{"formula": "Mg2Zn2SiGeO8", "sg": "Cm", "xc": "DFT-PBEsol", "remark": "doubtful", "hole mass (harmonic mean over directions) [m_e]": 3.278}
{"formula": "monoclinic Bi2SSeI2", "sg": "Pm", "xc": "r2SCAN+D3(BJ)", "hole mass (harmonic mean over directions) [m_e]": 1.730}
{"formula": "orthorhombic TiSiO4", "sg": "Pmmm", "xc": "DFT (r2SCAN)", "hole mass (harmonic mean over directions) [m_e]": 1.972}
{"formula": "monoclinic AlGaNb2O8", "sg": "Cm", "xc": "mBJ", "remark": "doubtful", "hole mass (harmonic mean over directions) [m_e]": 3.323}
{"formula": "beta-Sn3N4", "sg": "P63/m", "xc": "DFT (r2SCAN)", "remark": "doubtful", "hole mass (harmonic mean over directions) [m_e]": 2.595}
{"formula": "Y2Sc2Cu4O4TeSe3", "sg": "I4mm", "xc": "DFT-PBEsol", "remark": "doubtful", "hole mass (harmonic mean over directions) [m_e]": 0.464}
{"formula": "trigonal Li2PtBr6", "sg": "P-31m", "xc": "rVV10", "hole mass (harmonic mean over directions) [m_e]": 1.651, "shear modulus (Hill average) [GPa]": 6.15, "Young's modulus (Hill average) [GPa]": 16.48, "elastic constant C11 [GPa]": 42.39, "elastic constant C12 [GPa]": 11.80}
{"formula": "monoclinic Na2Li2NpO5", "sg": "Cm", "xc": "PBEsol+U", "remark": "doubtful", "hole mass (harmonic mean over directions) [m_e]": 2.551}
{"formula": "monoclinic ordered AlAs0.75Sb0.25", "sg": "Pm", "xc": "DFT-PBEsol", "hole mass (harmonic mean over directions) [m_e]": 0.256}
{"formula": "monoclinic InAl2Se3", "sg": "C2/m", "xc": "rev-vdW-DF2", "hole mass (harmonic mean over directions) [m_e]": 1.216}
{"formula": "tetragonal RbCaF3", "sg": "P4/mbm", "xc": "DFT (r2SCAN)", "remark": "doubtful", "hole mass (harmonic mean over directions) [m_e]": 4.163}
{"formula": "trigonal RbNaPb2As2", "sg": "P3m1", "xc": "DFT-PBEsol", "remark": "doubtful: the gap is so narrow that the bands may be inverted", "hole mass (harmonic mean over directions) [m_e]": 0.349}
{"formula": "monoclinic K2TeBr4I2", "sg": "C2/m", "xc": "GAM", "hole mass (harmonic mean over directions) [m_e]": 1.512}
{"formula": "monoclinic CdSnAt4", "sg": "P2_1/m", "xc": "hybrid DFT (HSE06)", "hole mass (harmonic mean over directions) [m_e]": 0.671}
{"formula": "trigonal SnO2", "sg": "P-3m1", "case": "nanosheet, 2 layers", "xc": "r2SCAN+D3(BJ)", "remark": "doubtful", "hole mass (harmonic mean over directions) [m_e]": 4.102}
{"formula": "orthorhombic Pb4Mg2Ge2SeS7", "sg": "Fmm2", "xc": "LMBJ", "remark": "doubtful", "hole mass (harmonic mean over directions) [m_e]": 0.187}
{"formula": "orthorhombic ordered PbS0.4Se0.6", "sg": "Immm", "xc": "OFR2", "remark": "doubtful", "hole mass (harmonic mean over directions) [m_e]": 0.141}
{"formula": "monoclinic SrAsO3", "sg": "C2/m", "xc": "HSE12s", "hole mass (harmonic mean over directions) [m_e]": 0.577}
{"formula": "BaSe2S", "sg": "P-421m", "xc": "DFT (r2SCAN)", "remark": "doubtful: two programs disagree under PBEsol", "hole mass (harmonic mean over directions) [m_e]": 0.968}
{"formula": "orthorhombic Ga5P2AsSb2", "sg": "Imm2", "xc": "DFT (r2SCAN)", "hole mass (harmonic mean over directions) [m_e]": 0.120}
{"formula": "HfSi3Ge3C7", "sg": "Cm", "xc": "DFT (r2SCAN)", "remark": "doubtful", "hole mass (harmonic mean over directions) [m_e]": 0.564}
{"formula": "orthorhombic Rb2PdBr3I", "sg": "Amm2", "xc": "rMGGAC", "remark": "doubtful", "hole mass (harmonic mean over directions) [m_e]": 2.993}
{"formula": "orthorhombic C2N2H5Cl", "sg": "Cmc2_1", "xc": "rSCAN", "remark": "doubtful", "hole mass (harmonic mean over directions) [m_e]": 6.822}
{"formula": "Cs2CoS2F", "sg": "P-3m1", "xc": "hybrid DFT (HSE06)", "remark": "doubtful", "hole mass (harmonic mean over directions) [m_e]": 1.521}
{"formula": "cubic Ca2ScSbO6", "sg": "Fm-3m", "xc": "r2SCAN-L", "remark": "doubtful", "hole mass (harmonic mean over directions) [m_e]": 1.219}
{"formula": "tetragonal AgCd2AlS4", "sg": "I-42m", "xc": "DFT (r2SCAN)", "remark": "doubtful", "hole mass (harmonic mean over directions) [m_e]": 1.337}
{"formula": "orthorhombic CuAl2AsSe2", "sg": "F222", "xc": "DFT (r2SCAN)", "hole mass (harmonic mean over directions) [m_e]": 0.449, "shear modulus (Hill average) [GPa]": 34.78, "Young's modulus (Hill average) [GPa]": 90.07, "Poisson's ratio (Hill average)": 0.295, "longitudinal speed of sound in a polycrystal [km/s]": 5.211, "transverse speed of sound in a polycrystal [km/s]": 2.810}
{"formula": "orthorhombic ordered Al0.5In0.5S", "sg": "Pmn2_1", "xc": "TASK", "hole mass (harmonic mean over directions) [m_e]": 0.541}
{"formula": "CsSrTeF", "sg": "P4/nmm", "xc": "DFT (r2SCAN)", "hole mass (harmonic mean over directions) [m_e]": 1.111, "shear modulus (Hill average) [GPa]": 6.47, "Young's modulus (Hill average) [GPa]": 17.98, "elastic constant C11 [GPa]": 33.42, "elastic constant C12 [GPa]": 23.83, "elastic constant C13 [GPa]": 17.52}
{"formula": "rhombohedral SrSc2SnO6", "sg": "R3", "xc": "HLE16", "hole mass (harmonic mean over directions) [m_e]": 2.812}
{"formula": "In3SbS6", "sg": "P21/m", "xc": "DFT (r2SCAN)", "hole mass (harmonic mean over directions) [m_e]": 2.645}
{"formula": "triclinic Ge4Se7O", "sg": "P1", "xc": "DFT (r2SCAN)", "hole mass (harmonic mean over directions) [m_e]": 0.612, "energy of mixing from GeO2 and GeSe2 in the P41212 structure [meV/atom]": 42.42}